Simulation summary

Q: What does DD-RSH-CAM give for the palladium interstitial in cubic strontium titanium oxide (remark: this charge state isn't settled)?
A: The Pd–O nearest-neighbour bond length for charge +4 is 1.93 Å, the Pd–O nearest-neighbour bond length for charge +2 is 1.98 Å, the Pd–O nearest-neighbour bond length for charge +1 is 2.13 Å and the Pd–O nearest-neighbour bond length for charge 0 is 2.09 Å.

Q: What does r²SCAN on r²SCAN+rVV10 geometries give for a surface O atom (bonded to 2 Hf, and to Sn of the adsorbate; 0.1 Å above the adsorbate-free surface's top heavy atom) beside intact adsorbed Sn(NMe2)4 on clean m-HfO₂(-111) (adsorbed at an areal density of 0.76/nm²)?
A: The Bader charge on O in the ground state is -1.29 e and the final-state Bader charge of O, including the core-hole charge is -0.80 e.

Task: estimate the r²SCAN+rVV10 result for zinc blende Zn0.67Mg0.33O with Si on 4.17% of the cation sites and compensating vacancies on 4.17% of the cation sites (stress-free, one quasi-random Zn28Mg16Si2O48 cell).
Answer: average volume per cation 23.35 Å3

Q: What does transition-state theory on r²SCAN+rVV10 with PBEsol's prefactor give for Hf/Ta(110), single adatom at a close-packed step (remark: this method missed its lab check on barriers; the program warned about an electronic state; the slab's magnetism may be an artefact; the prefactor is assumed, and may be tenfold off)?
A: The single-path rate of adatom descent at the step via atomic exchange at 25 °C is 2900 s⁻¹, the single-path rate of adatom descent at the step via atomic exchange at 100 °C is 160000 s⁻¹, the single-path rate of adatom descent at the step via atomic exchange at 250 °C is 1.5e+07 s⁻¹ and the single-path rate of adatom descent at the step via atomic exchange at 400 °C is 1.9e+08 s⁻¹.

Task: estimate the ωB97X-D3(BJ) result for the product-side complex on the gas-phase silylation pathway from IrCl₃ + SiH₂Cl₂ to Ir(SiHCl₂)Cl₂ + HCl (triplet state).
Answer: H-Cl bond distance (bond that forms during the reaction) 1.30 Å and Mayer bond index of the H-Cl bond that the reaction creates 0.90

Task: estimate the DD-PBE0 on HSE06 geometries result for an oxygen vacancy complexed with an yttrium substitutional on zirconium in monoclinic zirconium oxide (P2₁/c, #14) (charge 0, spin 1/2, on the O site with 3 Zr at a mean 2.09 Å, about C1 symmetry, nucleus: Zr with 6 O at 2.04 to 2.26 Å, with the most spin) (remark: not checked against measurements).
Answer: ⁹¹Zr nuclear quadrupole coupling constant (NQCC) -50.0 MHz

Task: estimate the r2SCAN result for interstitial O in cubic Y2O3 (Ia-3) (net spin 1 μB at charge +1 and 0 μB at charge 0) (remark: from an extrapolated curve; such values missed their lab check).
Answer: relaxation energy in charge state +1, from the equilibrium geometry of charge state 0 0.85 eV and SHR in charge state +1, from the geometry of charge state 0 33

Task: estimate the r2SCAN result for an In atom (with a share of the trapped electrons; neighbours O at 2.12, 2.19, 2.25 and 2.57 Å; nearest metal In at 2.81 Å; 5.16 Å from the defect) at interstitial H (charge -1; as a hydroxyl; nearest metals Ga at 2.4 Å, In at 2.6 Å, Ga at 2.8 Å, In at 3.0 Å and In at 3.1 Å) in amorphous In-Ga mixed oxide with a molar In-to-Ga ratio of 2:1 (remark: not checked against measurements; a learned potential made the glass; metals trap two of the electrons, and in HSE06 such forms are almost never as stable as charge +1; without the cell's charged background, about 0.2 eV higher per unit of positive charge; with the core hole its sign may differ).
Answer: ΔEB(In 1s, initial state) with respect to the pristine-film In average 0.12 eV and initial-state contribution to the In 1s binding energy shift, referenced to the same atom with no defect present -0.45 eV